Calculated properties

Calculations on Pb₂CdMgO₄ in #99 with r²SCAN+rVV10 yield a volume of 15.9 Å³/atom.
Calculations on NbTaP₂ in #44 (-2% biaxial strain in the (010) plane) with DFT-PBEsol (remark: without LO-TO splitting) yield a highest zone-center phonon of 412 cm-1.
Calculations on Hg2SSe in P3m1 (-2.25% biaxial strain in the (0001) plane, other dimensions held) with DFT-PBE (remark: without LO-TO splitting) yield a highest zone-center phonon of 245 cm-1.
Calculations on MgHfO₃ (magnesium hafnate) in #12 (on the lattice of MgTiO3) with B3LYP yield a computed smallest direct gap of 6.080 eV.
Calculations on In3SbPAs in P3m1 with hybrid DFT (HSE06) yield a computed band gap of 0.00 eV.
Calculations on ZrSiGeO₆ in #3 with HSE06@PBE yield a computed smallest direct gap of 6.358 eV.
With DFT-PBEsol, we obtain for Nb₂PbSrO₆ in #123 a density of states within about 0.2 eV of the Fermi level of 0.310 states/eV per atom.
With PBE+U, we obtain for FeInF₄ in #15 a largest spin moment on one atom of 4.400 μB.
Calculations on W2SSe3 in P3m1 with PBE0@PBE yield a computed band gap of 1.89 eV.
With DFT (LDA), we obtain for BiInGa2O6 in R3 a hole mass (harmonic mean over directions) of 1.711 m_e.
With PET-MAD-S 1.6 (machine-learned potential), we obtain for B1 lithium chloride (+2% biaxial strain in the (001) plane) a lowest optical phonon at the zone centre (negative if imaginary) of 141.9 cm⁻¹.
Calculations on BiY₄AsO₄ in #12 (-4.5% uniaxial strain along [010]) with MACE-MPA-0 (machine-learned potential) yield a volume of 19.3 Å³/atom.
With DFT-PBEsol, we obtain for TiN (titanium(III) nitride) (+1% uniaxial strain along [110], other dimensions held) a mean distance to the nearest neighbour of 2.102 Å, a shortest distance from N to its first shell of neighbours of 2.102 Å and a longest distance from N to its first shell of neighbours of 2.113 Å.
With DFT-PBEsol, we obtain for cubic lanthanum aluminium oxide in #221 (+2.4% biaxial strain in the (001) plane, other dimensions held) an electron effective mass of 0.53 m_e.
With WC, we obtain for HfSn in Pm-3m (remark: doubtful: it includes the strain energy of another functional's geometry) an energy relative to the P213 structure of 203.7 meV/atom.
Calculations on Al₂InP₃ in #156 (-3.6% biaxial strain in the (0001) plane) with WC yield an electron effective mass of 0.32 m_e.
Calculations on TaZrN₂ in #164 with MACE-MPA-0 (machine-learned potential) yield a formation energy of -1.17 eV/atom.
With PET-OMAD-S (machine-learned potential), we obtain for TiPN₃ in #38 a volume of 12.7 Å³/atom.
With PBE+D3(BJ), we obtain for B4N3P in Imm2 a formation energy of -0.52 eV/atom.
With LAK, we obtain for MoTaN₂ in #156 a computed band gap of 0.00 eV.
Calculations on SnPb₆Te₇ in #148 with SevenNet-0 (machine-learned potential) yield a shear modulus (Hill average) of 21.49 GPa, a Young's modulus (Hill average) of 54.35 GPa, an elastic constant C11 of 65.99 GPa, an elastic constant C12 of 19.10 GPa, an elastic constant C13 of 30.22 GPa and an elastic constant C33 of 54.71 GPa.
Calculations on NbZrGe₄ in #22 with DFT-PBEsol yield a formation energy of -0.53 eV/atom.
With PBE0@PBE, we obtain for InPO₄ (indium orthophosphate) in #62 (-2.4% uniaxial strain along [010]) a computed smallest direct gap of 5.926 eV.
With MEAM (force field), we obtain for Co₇Mn in #123 (-2.4% biaxial strain in the (001) plane) a volume of 10.9 Å³/atom.